Calculations on CaFeIrGe2 (space group #119) (+1.5% biaxial strain in the (100) plane) with vdW-DF2 yield a magnetic moment of 0.33 μB/atom.

Calculations on MgCd2ZnSe4 (space group P-42m) with GAM yield a lowest optical phonon at the zone centre (negative if imaginary) of 48.61 cm⁻¹.

Calculations on YNi4Cd (space group #216) (-0.5% biaxial strain in the (001) plane) with SCAN+rVV10 yield a density of states within about 0.2 eV of the Fermi level of 0.643 states/eV per atom.

With PBEsol+D3(BJ), we obtain for gahnite (ZnAl2O4) (+1.2% biaxial strain in the (111) plane) a calculated band gap of 3.74 eV.

Calculations on RbNaIrF6 (space group #149) with LDA yield a formation energy of -2.38 eV/atom.

With r2SCAN, we obtain for Ru2CoAl4 (space group #123) a density of states within about 0.2 eV of the Fermi level of 0.258 states/eV per atom, a shear modulus (Hill average) of 90.35 GPa, a Young's modulus (Hill average) of 230.6 GPa, an elastic constant C11 of 307.6 GPa, an elastic constant C12 of 98.40 GPa and an elastic constant C13 of 108.2 GPa.

Calculations on cubic K2ReCl6 with TASK (remark: not the ground state) yield a largest spin moment on one atom of 2.467 μB. As measured, it has an ordered moment of 2.6 μB (for Re, neutron diffraction).

With r2SCAN, we obtain for CdZr3C2 (space group P63/mmc) a volume of 16.7 Å³/atom.